According to r²SCAN, substitutional Ca on the Sr site (Ca_Sr) (8-fold site) in strontium tin oxide (Sr3Sn2O7) in Cmcm (1 in 6) has a substitutional energy of 0.1 eV.

At the r²SCAN+rVV10 level, a nanosheet of cadmium bromide (CdBr2) in R-3m (1 layer) shows an energy of cleavage of 0.2 J/m².

According to HISS+SOC, the (11-20) surface of Ga3B2NP4 in R3m (6.9 Å film) has an ionisation energy of 6.0 eV.

According to PBEsol, neutral interstitial Hf (Hf_i) in vacancy-ordered double perovskite Rb2HfCl6 (36-atom cell) (remark: doubtful: the moment doesn't fit the electron count, so bands are partly filled on this k-mesh) has a total spin moment m_s of the cell of 0.500 Bohr magnetons and a largest atomic spin magnetic moment of 0.191 Bohr magnetons.

According to HSE06, Ge substituting for Ga in AgCd2GaSe4 in I-42m (1 in 5) (remark: doubtful: it includes the strain energy of another functional's geometry) has a substitutional energy of 1.9 eV.

According to HSE06, the (11-20) surface of Pt2AgCu4 in R3m (5.4 Å film) (remark: doubtful: it includes the strain energy of another functional's geometry) has a surface energy per unit area of 1.6 J/m².

According to OFR2, the Hf-Zr-Ag compound HfZrAg2 in P4mm (remark: doubtful: it includes the strain energy of another functional's geometry) has an E_form of -0.1 eV atom⁻¹.

At the OFR2 level, a neutral P-on-B antisite in InBPAs in Pmm2 (32-atom cell, from the pure elements) (remark: doubtful: it includes the strain energy of another functional's geometry) shows a formation energy E_f of 0.5 eV.

According to r²SCAN, the (100) surface of SrCaAg in I4mm (7.6 Å film) has a surface energy per unit area of 0.6 J/m².

At the PBEsol level, a neutral Pt-on-Ga antisite (Pt_Ga) in V-Pt-Ga compound VPtGa in I4mm (27-atom cell) shows a mean density of states in a window of roughly ±0.4 eV centred on E_F of 0.631 states/eV per atom.

At the HSE06 level, the neutral O vacancy (V_O) (site 2 of 3) in RhPO5 in C2/c (28-atom cell) shows a mean density of states in a window of roughly ±0.4 eV centred on E_F of 0.008 states/eV per atom, a total spin moment m_s of the cell of 0.000 Bohr magnetons and a largest atomic spin magnetic moment of 0.806 Bohr magnetons.

At the LDA level, the neutral vanadium vacancy (Vac_V) in V-Ni-Al compound VNi2Al in P4/mmm (32-atom cell) shows a mean density of states in a window of roughly ±0.4 eV centred on E_F of 0.860 states/eV per atom.